First-principles data

*N2H4 → *NH2NH + *H on Ru(0001) predosed with fluorine to 11.8 atoms nm⁻² (cell cross-section 1.02 nm^2) was studied in harmonic transition-state theory on optB88-vdW//rev-vdW-DF2 (remark: the same calculation in rev-vdW-DF2 missed its lab check on clean surfaces' barriers; the barrier may be too high, as the path starts above the reactants' lowest state), where its log10(k_f/s⁻¹) at 200 °C equals -9.8, its log10(k_f/s⁻¹) at 300 °C equals -5.7, its log10(k_f/s⁻¹) at 400 °C equals -2.9 and its log10 of the reverse rate constant in s⁻¹ at 300 °C, per site at unit coverages equals 3.1.
Within harmonic transition-state theory on optB88-vdW//rev-vdW-DF2, the conversion of adsorbed Rh(acac)3 into adsorbed Rh(CH₃C(O)CHC(CH₂)O)(acac)2 plus adsorbed H on Rh(211) covered beforehand with 5.6 O per nm² (1.78 nm² cell, acac: acetylacetonate) (remark: the same calculation in rev-vdW-DF2 missed its lab check on clean surfaces' barriers; may be too fast, as any rise to the separated fragments isn't counted) is found to have a log10(k_f/s⁻¹) at 200 °C of 6.7, a log10(k_f/s⁻¹) at 300 °C of 7.7 and a log10(k_f/s⁻¹) at 400 °C of 8.3.
Within harmonic transition-state theory on rev-vdW-DF2, the elementary step cyclo[C(CH₂CH)CHCHCHCH]* → cyclo[C(CH₂C)CHCHCHCH]* + H* on the Ir(100) surface (remark: this method missed its lab check on barriers) is found to have a log10(k_f/s⁻¹) at 200 °C of 7.3, a log10(k_f/s⁻¹) at 300 °C of 8.3, a log10(k_f/s⁻¹) at 400 °C of 9.1 and a log10 of the reverse rate constant in s⁻¹ at 300 °C, per site at unit coverages of 6.0.